Simulation summary

Q: What does HSE06-D3(BJ)//r2SCAN+rVV10 give for the reaction O-H* + Mo(NtBu)2(NMe2)2 → O-Mo(NtBu)2(NMe2)* + HNMe2 (first ligand exchange) on silanol-terminated SiO2(101) in the α-cristobalite structure, α_OH = 4.9 OH/nm² (single silanols only) (periodic surface cell, 1.63 nm²) (remark: not checked against measurements)?
A: The precursor-state adsorption energy before reaction (negative = bound) is -1.29 eV, the energy change on going from the separated reactants to the separated products is -1.33 eV, the energy of the separated products relative to the separated reactants, at the best site found is -1.51 eV, the reaction energy from separated reactants to adsorbed products, before desorption is -1.66 eV and the desorption energy of the gaseous product is 0.33 eV.

Task: estimate the RPBE//r2SCAN+rVV10 result for the etch step (*Si)3SiH + MeOH(g) → (*Si)3Si(OCH3) + H2(g) (MeOH replacing H) on Si(111) with one H on each top Si atom (1.15 nm^2 surface supercell) (remark: not checked against measurements).
Answer: adsorption energy of the unreacted molecule (negative = exothermic) 0.15 eV, energy change of reaction, separated reactants to products after desorption -0.30 eV, reaction energy from the separated reactants to the adsorbed products, before desorption -0.28 eV and product desorption energy -0.01 eV